1. CoF5(H2O)²⁻ (aq), octahedral, singlet: B3LYP-D4/C-PCM with no outer waters (remark: a species may have a lower form) highest harmonic wavenumber 3775 cm-1
2. gas-phase dissociative ionization e⁻ + InMe3(NHMe2) → InMe3⁺ + HNMe2 + 2 e⁻: PBE0-D3(BJ)//ωB97X-D3(BJ) (remark: not checked against measurements) thermochemical threshold energy at 0 K 8.66 eV
3. reaction Ni(CH2CHCH2)(Cp)* → Ni(Cp)* + CH2CHCH2* on Al/Ni-terminated NiAl(110) precovered with 2.1 CH2CHCH2 per nm², 0.94 nm² cell: r2SCAN+rVV10//rev-vdW-DF2 (remark: the same calculation in rev-vdW-DF2 missed its lab check on clean surfaces' barriers; DFT didn't follow the whole path) activation barrier from the adsorbed reactant 1.00 eV, energy of the transition state relative to the gas-phase reactant 0.22 eV
4. ZrO2 in the polar orthorhombic Pca2₁ phase with La on 6.25% of the cation sublattice, layered by filling adjacent cation planes ⊥ b in turn, and charge-compensating vacancies on 1.56% of O sites, stress-free, Zr30La2O63 cell: PBEsol mean static permittivity (at fixed strain) 28.6, static permittivity along the long axis a (at fixed strain) 23.9, static permittivity along b (at fixed strain) 30.3, static permittivity along the polar axis c (at fixed strain) 31.6
5. Hf0.25Zr0.75O2 (Pca2₁) doped with Ce at 6.25% of the cation sublattice, stress-free, one quasi-random Zr23Hf7Ce2O64 cell, uniform polarization reversal with the polar and spacer layers swapping roles: r2SCAN+rVV10 (remark: the band's highest image may be no saddle; another path to the same state is lower) volume per cation site (at the transition state) 37.10 Å³, calculated band gap (at the transition state) 2.51 eV
6. cubic boron monoarsenide, Fe_B defect, neutral, 1 unpaired electron, 1e20 defects/cm³: HSE06 (partly with r2SCAN force constants) + T-matrix and Boltzmann transport (remark: the same calculation in r2SCAN missed its lab check; leaves out scattering by the defect's spin or reorientation; rough, as its spin state depends on the k-points) lattice thermal conductivity at 200 K 76.1 W/(m K), lattice thermal conductivity at 400 K 69.7 W/(m K), lattice thermal conductivity at 600 K 63.1 W/(m K)
7. amorphous phase of In-Ga-Zn-O with 1:1:2 cation stoichiometry, O atom (bonded to 1 Ga and 3 Zn at 1.89 to 2.07 Å), defect-free, quenched sample 1: LAK on r2SCAN geometries (remark: such values missed their lab check; a learned potential made the glass) quadrupole coupling C_Q of ¹⁷O -2.94 MHz
8. gas-phase reaction Zn(C2H5)(acac) → ZnH(acac) + C2H4, acac: acetylacetonate: ωB97M(2)//PBE0-D3(BJ) (remark: the same calculation in ωB97M-V missed its lab check on main-group barriers) activation enthalpy at 298 K (one step) 199.2 kJ/mol
9. [Ga(C2O4)2(H2O)2]⁻ anion in water, octahedral, singlet, ligand bound by 4 carboxyl O; ligand, in any protonation state: oxalate: ωB97M-V/SMD//B3LYP-D4 with no outer waters HOMO energy -10.065 eV, LUMO energy (may be a diffuse state) 0.603 eV, continuum solvation energy -410.2 kJ/mol, dipole moment (about the center of mass) 20.29 D
10. amorphous MoO3 surface (4.1 OH nm⁻²) representing the native oxide on Mo relative to the amorphous SiO2 surface (4.1 OH nm⁻²), initial uptake of HfCl4 after the inhibitor acetic acid (100 Pa; a full layer wherever it stays), precursor at 10 Pa: transition-state theory on ωB97M-V//r2SCAN+rVV10 (no better than guessing on published processes) (remark: r2SCAN+rVV10 missed its lab check on sticking probabilities; first steps on ideal surfaces, not a film's selectivity; one patch of a glass that a learned potential made; the limits are for a further step that takes 1 s or no time; the slab has a lower form; this approach missed its lab check on selectivity; uptake on SiO2 may be too low; uptake on oxidised Mo is rough) lower limit of log10 of the uptake rate on oxidised Mo over that on SiO2 (150 °C) -6.0, lower limit of log10 of the uptake rate on oxidised Mo over that on SiO2 (250 °C) -8.2, upper limit of log10 of the uptake rate on oxidised Mo over that on SiO2 (150 °C) 1.8, upper limit of log10 of the uptake rate on oxidised Mo over that on SiO2 (250 °C) 1.7
11. methylated amorphous SiO2 (a model of SiOCH), with 2.8 Si-CH3 and 1.4 OH per nm², carrying the product of O-H* + Ru(tmm)(CO)3 → O-Ru(CO)3(tmm·H)*, H2 adsorbed, 1.45 nm² cell: optB88-vdW//r2SCAN+rVV10 (remark: not checked against measurements; one patch of a glass that a learned potential made; the precursor's own reaction is doubtful; the slab may have a lower form) molecular adsorption energy (negative if bound) -0.09 eV
12. nitrogen substituting for oxygen in amorphous InGaZnO4 with a low density of 4.75 g/cm³, at an O site originally bonded to Ga at 1.82 Å, In at 2.07 Å, In at 2.17 Å: r2SCAN (remark: a learned potential made the glass; not checked against measurements, and a related check on crystals missed; a single hole may be bound too weakly; one site in one model) transition level below conduction band (+1/0) 1.52 eV, transition level below conduction band (0/-1) 0.17 eV, transition level above valence band (+1/0) 0.08 eV, transition level above valence band (0/-1) 1.43 eV
13. amorphous phase of In-Ga-Zn-O with 1:1:4 cation stoichiometry, In atom (neighbours O at 2.03, 2.03, 2.08 and 2.12 Å; nearest metal Zn at 3.13 Å; 2.14 Å from the defect) at an O vacancy (charge +1; the missing O was bonded to 1 In and 3 Zn; nearest metals Zn at 1.7 Å, Zn at 1.9 Å, In at 2.1 Å, Zn at 2.5 Å and Ga at 3.6 Å): r2SCAN (remark: not checked against measurements; a learned potential made the glass; it may ionize in a larger cell; this method's Ga and In couplings were 30 to 70% too small in two measured radicals; the isotropic part lacks core polarization; this form is never the stable one in HSE06) isotropic ¹¹⁵In hyperfine coupling 402 MHz, principal ¹¹⁵In hyperfine value (smallest in size) 377 MHz, principal ¹¹⁵In hyperfine value (middle in size) 382 MHz, principal ¹¹⁵In hyperfine value (largest in size) 446 MHz
14. freestanding (011)-oriented monoclinic ZrO2 (P21/c) thin film with a thickness of 7 cation layers, bare: r2SCAN+rVV10 (remark: not checked against measurements) effective coordination number in cation layer 1 (counted from the face with the higher vacuum level) 4.6, effective coordination number in cation layer 2 (counted from the face with the higher vacuum level) 6.2, effective coordination number in cation layer 3 (counted from the face with the higher vacuum level) 6.8, effective coordination number in cation layer 4 (counted from the face with the higher vacuum level) 6.7, effective coordination number in cation layer 5 (counted from the face with the higher vacuum level) 6.8, effective coordination number in cation layer 6 (counted from the face with the higher vacuum level) 6.4
15. Si–O bond cleavage in SiF3-OPO(OH)2 (a cluster model of phosphosilicate glass) by HF in aqueous solution, 3 further explicit waters, etchant at 1 mol/L, associative path: ωB97M-V/SMD//B3LYP-D4 (remark: this method missed its lab check) electronic energy of the reactant complex relative to the separated reactants -63.5 kJ/mol, electronic energy of the first transition state relative to the separated reactants (Si-F forms and H transfer) -55.9 kJ/mol, electronic energy of the first intermediate relative to the separated reactants (adduct) -113.0 kJ/mol, electronic energy of the second transition state relative to the separated reactants (Si-O forms) -97.1 kJ/mol, electronic energy of the second intermediate relative to the separated reactants (adduct) -131.2 kJ/mol, electronic energy of the third transition state relative to the separated reactants (H transfer) -87.9 kJ/mol
16. Al(N(CH3)2)F2 adsorbed on Al-terminated Al3Ta(110): optB88-vdW//rev-vdW-DF2 (remark: the same calculation in rev-vdW-DF2 missed its lab check) adsorption energy (negative if bound) -2.77 eV, formation energy (against Al(s), CH4(g), NH3(g), HF(g) and H2(g)) -4.10 eV